{"formula": "CaO3Pd", "sg": "P63/mmc", "case": "pressure: 4 GPa", "xc": "DFT-HSE06", "dilatation ΔV/V [%]": -3.619}
{"formula": "V3Zn2", "sg": "I4/mmm", "case": "+1.5% uniaxial strain along [110]", "xc": "BLYP", "calculated bandgap energy [eV]": 0.00}
{"formula": "Zr2VNi4Si4", "sg": "Imm2", "xc": "MACE-MPA-0 (machine-learned potential)", "arithmetic mean of the Voigt and Reuss shear moduli [GPa]": 99.22, "isotropic Young's modulus in the Voigt–Reuss–Hill (VRH) scheme [GPa]": 247.3, "ν_H": 0.246, "polycrystalline longitudinal elastic wave velocity v_l [km s⁻¹]": 6.794, "transverse sound velocity v_t of the polycrystalline aggregate [km s⁻¹]": 3.942, "Debye temperature (elastic) [K]": 544.0}
{"formula": "Ge5SSe3Te", "sg": "R3m", "xc": "SevenNet-l3i5 (machine-learned potential)", "remark": "doubtful: it relaxed to a cell whose proportions differ from the given one's by over 8%", "B_0 [GPa]": 29}
{"formula": "AsBiTe", "sg": "Pnma", "case": "keeping the BiAsSe lattice", "xc": "DFT-r2SCAN", "⟨d_NN⟩ [Å]": 2.786, "mean distance d_avg of the 2 nearest atoms from the Te site [Å]": 3.041}
{"formula": "Pd5Zn3", "sg": "Cmmm", "case": "biaxially strained by +3% in the (010) plane, cell otherwise fixed", "xc": "DFT-PBEsol", "near-Fermi-level density of states (DOS, window half-width ≈ 0.2 eV) [states/eV per atom]": 0.392, "strain energy [meV per atom]": 26.49, "average in-plane stress (σ_xx + σ_yy)/2 (tensile > 0) [GPa]": 9.487}
{"formula": "CaO5Pb2", "sg": "P-1", "xc": "DFT-HSE06", "strong-absorption onset (α = 10 μm⁻¹) [eV]": 2.528, "optical reflectivity at a wavelength of 589 nm [%]": 19.07, "real refractive index (589 nm)": 2.527, "extinction coefficient at 589 nm": 0.225, "real refractive index (193 nm)": 1.720, "extinction coefficient at 193 nm": 0.862}
{"formula": "CoNiPb2Zr2", "sg": "P-4m2", "xc": "MACE-MPA-0 (machine-learned potential)", "B_0 [GPa]": 123}